Calculated properties

NaBaIrH6 (F-43m) was studied in r²SCAN, where its mean Bader atomic volume of sodium equals 10.4 Å^3, its mean Bader atomic volume of barium equals 25.9 Å^3, its mean Bader atomic volume of iridium equals 20.4 Å^3 and its mean Bader atomic volume of hydrogen equals 10.2 Å^3. Within r²SCAN, Y3In11 (Immm) is found to have an interband part of Im ε(ω) at a photon energy of 0.5 eV of 122, an interband part of Im ε(ω) at a photon energy of 0.75 eV of 75, an interband part of Im ε(ω) at a photon energy of 1 eV of 65, an interband part of Im ε(ω) at a photon energy of 1.25 eV of 47, an interband part of Im ε(ω) at a photon energy of 1.5 eV of 39 and an interband part of Im ε(ω) at a photon energy of 2 eV of 28. Within r2SCAN+rVV10, Ni5AsSe2 (I4/mmm) is found to have a mean Bader atomic volume of nickel of 10.8 Å^3, a mean Bader atomic volume of arsenic of 14.0 Å^3 and a mean Bader atomic volume of selenium of 23.6 Å^3. Within r²SCAN, LaYbO3 (Pnma) is found to have an effective density of states for holes at T = 300 K of 4e+19 cm⁻³, a splitting between the top valence band and the next same-spin band of 0.09 eV and an energy offset to the valence-band maximum of the other spin channel of 0.55 eV. Within r²SCAN, Sr4Ca3Ag2 (C2/m) is found to have a shear modulus G of 7.0 GPa, a Young's modulus of 18.5 GPa, a ν of 0.33, a theoretical density of 3.05 g/cm³, a bulk modulus of elasticity of 18.3 GPa and an AU of 0.86. 193Ir Mössbauer spectroscopy of Mg2Ir3PtSn4 (P-4m2) was studied in r²SCAN, where its average isomer shift relative to Ir metal equals -0.22 mm/s. Within r²SCAN, MgIn3Sn (P2_1/c) is found to have an electric field gradient (EFG) Vzz at magnesium nuclei of -0.64 ×10²¹ V/m², a quadrupole asymmetry parameter for magnesium of 0.58, an absolute value of eQV_zz/h at the magnesium nucleus of 3.07 MHz, a highest nuclear quadrupole resonance frequency of magnesium of 0.870 MHz, an electric field gradient (EFG) Vzz at tin nuclei of 11.8 ×10²¹ V/m² and a quadrupole asymmetry parameter for tin of 0.93. Within r²SCAN, CaPtCd (Pnma) is found to have a CIELAB lightness L* of 78, a color coordinate a* of 2, a b* (CIELAB color) of 2 and a metric chroma C*ab of 2. NaBa4B3N6 (Im-3m) was studied in r²SCAN, where its computed hydrostatic deformation potential of the lowest direct gap (dE/d ln V) equals 0.97 eV and its bulk modulus of elasticity equals 67.8 GPa. RuSe (P4/nmm) was studied in r2SCAN+rVV10, where its interband part of Im ε(ω) at a photon energy of 3 eV equals 18 and its interband part of Im ε(ω) at a photon energy of 5 eV equals 2.7. Within r²SCAN, BiIrO4 (C2/c) is found to have a ratio of bulk to shear moduli (K/G) of 1.63, a longitudinal sound velocity of 4.36 km/s, a transverse speed of sound of 2.53 km/s, a Debye-averaged speed of sound of 2.81 km/s, a Debye characteristic temperature of 362 K and a minimal lattice thermal conductivity (k_min) of 0.98 W/m-K. SrMg9In3 (C2/m) was studied in r²SCAN, where its electric field gradient (EFG) Vzz at strontium nuclei equals -2.08 ×10²¹ V/m², its quadrupole asymmetry parameter for strontium equals 0.18, its absolute value of eQV_zz/h at the strontium nucleus equals 15.3 MHz and its highest nuclear quadrupole resonance frequency of strontium equals 2.55 MHz. Within r²SCAN, Nb2V2C3 (C2/m) is found to have a maximum ρλ over the transport axes of 14.9 ×10⁻¹⁶ Ω m². Rb2Mg(SO4)2·6H2O (P2_1/c) was studied in r²SCAN, where its shear modulus G equals 10.1 GPa, its Young's modulus equals 26.8 GPa, its ν equals 0.33, its theoretical density equals 2.41 g/cm³, its bulk modulus of elasticity equals 26.4 GPa and its AU equals 0.73. Experiment gives it a density of 2.3859 g/cm³ (293 K). Within r2SCAN+rVV10, C5H6MnN8 (Fdd2) is found to have a Bader partial charge averaged over Mn sites of 1.54 e, a Bader partial charge averaged over C sites of 0.44 e, a Bader partial charge averaged over N sites of -0.53 e and a Bader partial charge averaged over H sites of 0.09 e. Pd5Pt6Cu (Immm) was studied in r²SCAN, where its Pd 4d orbital occupancy per atom equals 9.2, its occupied Pd 4d band center relative to the Fermi level equals -2.82 eV, its Pt 5d orbital occupancy per atom equals 9.0, its occupied Pt 5d band center relative to the Fermi level equals -3.16 eV, its Cu 3d orbital occupancy per atom equals 9.7 and its occupied Cu 3d band center relative to the Fermi level equals -2.09 eV. MgZr4S8 (C2/m) was studied in r²SCAN, where its nearest-neighbour Zr–S distance equals 2.52 Å and its nearest-neighbour Mg–S distance equals 2.60 Å. ordered YMg0.5Zn0.5 (P4/mmm) was studied in r²SCAN (remark: metallic, and in good metals electrons carry most of the heat), where its κe (Wiedemann–Franz, 300 K) equals 10 W/m-K, its ratio of bulk to shear moduli (K/G) equals 1.65, its longitudinal sound velocity equals 4.60 km/s, its transverse speed of sound equals 2.66 km/s, its Debye-averaged speed of sound equals 2.96 km/s, its Debye characteristic temperature equals 301 K and its minimal lattice thermal conductivity (k_min) equals 0.65 W/m-K. Sc2Mn4Co3C3 (C2/c) was studied in r²SCAN, where its Sc 3d orbital occupancy per atom equals 1.9, its occupied Sc 3d band center relative to the Fermi level equals -2.77 eV, its Mn 3d orbital occupancy per atom equals 5.7, its occupied Mn 3d band center relative to the Fermi level equals -2.83 eV, its Co 3d orbital occupancy per atom equals 7.7 and its occupied Co 3d band center relative to the Fermi level equals -2.69 eV. Within r2SCAN+rVV10, 1T-TiSe2 (P-3m1) is found to have a CIELAB lightness L* of 66, a color coordinate a* of 14, a b* (CIELAB color) of 10 and a metric chroma C*ab of 18. Ba3PtAs (P2_1/c) was studied in r2SCAN+rVV10, where its Ba 5p orbital occupancy per atom equals 6.0, its occupied Ba 5p band center relative to the Fermi level equals -14.09 eV, its Pt 5d orbital occupancy per atom equals 9.5, its occupied Pt 5d band center relative to the Fermi level equals -2.84 eV, its As 4s orbital occupancy per atom equals 1.8 and its occupied As 4s band center relative to the Fermi level equals -9.82 eV. Within r2SCAN+rVV10, Rb2OsI2Br4 (Fmmm) is found to have a total magnetic moment per atom of 0.0 μB per atom. Within r²SCAN, Ca2La3Sn4 (P21/c) is found to have a saturation magnetisation μ_0M_s of 0.034 T and a spin polarization of the density of states at the Fermi level of 51 %. Within r²SCAN, Hf2Cu2Zn15 (R-3m) is found to have a volume of 14 Å³ per atom. Within r2SCAN+U, CsCeZn2Br8 (R-3) is found to have an n-type DOS effective mass of 24 m_e, an effective density of states in the conduction band at 300 K of 3e+21 cm⁻³, a gap to the next-higher conduction band in the same spin channel of 0.00 eV, a separation between the spin-up and spin-down conduction band minima of 0.85 eV, a density-of-states mass md* for holes of 20 m_e and an effective density of states for holes at T = 300 K of 2.3e+21 cm⁻³. Within r²SCAN, Ba2CuAu6In (C2/m) is found to have an interband part of Im ε(ω) at a photon energy of 0.5 eV of 57, an interband part of Im ε(ω) at a photon energy of 0.75 eV of 35, an interband part of Im ε(ω) at a photon energy of 1 eV of 30, an interband part of Im ε(ω) at a photon energy of 1.25 eV of 23, an interband part of Im ε(ω) at a photon energy of 1.5 eV of 21 and an interband part of Im ε(ω) at a photon energy of 2 eV of 15. CsPbLaO3 (P2_1/m) was studied in r2SCAN+rVV10, where its energy offset between the first and second valence bands equals 0.00 eV. C10H8Cl2N8Zn (Cc) was studied in r2SCAN+rVV10, where its nearest-neighbour N–H distance equals 1.06 Å, its nearest-neighbour C–H distance equals 1.08 Å, its nearest-neighbour C–N distance equals 1.33 Å, its nearest-neighbour Zn–N distance equals 2.02 Å and its nearest-neighbour Zn–Cl distance equals 2.22 Å. SrCuGa2Al (I-4m2) was studied in r²SCAN, where its CIELAB lightness L* equals 77, its color coordinate a* equals -5, its b* (CIELAB color) equals -3 and its metric chroma C*ab equals 6. ordered ZnW0.5Mo0.5N2 (P-6m2) was studied in r²SCAN, where its mn* parallel to the (001) plane equals 0.60 m_e and its electron effective mass along c equals 0.42 m_e. Within r²SCAN, LaWC2 (Pnma) is found to have a volume of 15 Å³ per atom. Within r²SCAN, ordered Fr2K0.5Li0.5GaF6 (R-3m) is found to have an electric field gradient (EFG) Vzz at potassium nuclei of 0.178 ×10²¹ V/m², a quadrupole asymmetry parameter for potassium of 0.00, an absolute value of eQV_zz/h at the potassium nucleus of 0.260 MHz, a highest nuclear quadrupole resonance frequency of potassium of 0.130 MHz, an electric field gradient (EFG) Vzz at lithium nuclei of 0.071 ×10²¹ V/m² and a quadrupole asymmetry parameter for lithium of 0.00.